Computed values

Crystal  Symmetry  Functional  Remark  Formation energy [eV per atom]
Ca2IrPtN2  Pmmm  mBEEF  -  -0.71
RbCaH₂F  No. 123  GGA-PBEsol  -  -1.43
barium iron rhodium phosphide BaFeRhP₂  No. 119  MS-PBEl  -  -0.85
Rb₃OI  No. 221  WC  -  -1.27
ordered ZrSi₁.₇₅Ge₀.₂₅  No. 8  GGA-PBEsol  -  -0.75
K2CdThTeS3  Pm  PET-MAD-S 1.6+D3(BJ) (machine-learned potential)  -  -1.63
tantalum palladium antimonide TaPd₆Sb  No. 123  GGA-PBEsol  -  -0.43
magnesium beryllium mercury sulfide Mg₂BeHgS₄  No. 160  PET-OMat-S (machine-learned potential)  -  -0.91
CSi₃Ge₄  No. 160  r²SCAN  -  0.32
CsLiTeO4  F-43m  r²SCAN  -  -1.54
ordered Ti₁.₅Hf₀.₅Cu  No. 123  optPBE-vdW  -  -0.04
magnesium thallium phosphide MgTlP  No. 129  GGA-PBEsol  -  -0.28
Na₂CuSiS₂Se₂  No. 42  HSE  -  -0.70
Mo₄Pt intermetallic  No. 166  HSE  doubtful: it includes the strain energy of another functional's geometry  0.05
Al₂SSe₂  No. 44  GGA-PBEsol  -  -0.88
Ca2PtBi3  R32  BEEF-vdW  doubtful: this method may have relaxed the cell to another structure than the given one  -0.43
barium gallium oxide BaGa₂O₄  No. 4  r2SCAN+D4  doubtful: it includes the strain energy of another functional's geometry  -2.48
Ca₂Mn₂Rh₂As₃P  No. 5  r2SCAN+rVV10  -  -0.71
Mg₃Hg₃Se₅Te  No. 156  LAK  doubtful: it includes the strain energy of another functional's geometry  -0.69
Sc₄FeRu₃In₄ intermetallic  No. 44  GGA-PBEsol  -  -0.36
Mg6RuIn2  P-62m  GGA-PBEsol  -  -0.06
lanthanum yttrium thallium selenide La₂YTl₃Se₆  No. 12  rVV10  doubtful: it includes the strain energy of another functional's geometry  -1.42
Pt₅IrGe₂Si  No. 38  HSE  -  -0.55
tungsten molybdenum aluminum nitride WMo₂AlN₄  No. 156  MS1  doubtful: it includes the strain energy of another functional's geometry  -0.31